Computed values

## Ba6Co6O17 [Cm]
hybrid DFT (HSE06) results
E_g^HSE06: 1.64 eV

## MoScCaO4 [#74]
hybrid DFT (HSE06) results
calculated VBM–CBM gap: 2.81 eV

## CdBaI4 [#88]
r²SCAN+rVV10 results
formation enthalpy: -1.37 eV per atom

## K2InH6B [#11]
DFT (r2SCAN) results
total magnetic moment per atom: 0.00 μB/atom

## CoCsH3 [#194]
DFT (r2SCAN) results
atomic volume: 15.2 Å^3/atom

## Sn2BaAs2 [#164]
DFT (r2SCAN) results
mass density: 5.46 g cm⁻³
E_hull (compound itself excluded from the hull): 45 meV/atom
E_coh: 3.45 eV per atom

## MnSrGeO5 [#15]
r²SCAN+U results
atomic volume: 12.1 Å^3/atom

## wurtzite-derived MoZn3N4
hybrid DFT (HSE06) results
calculated VBM–CBM gap: 3.29 eV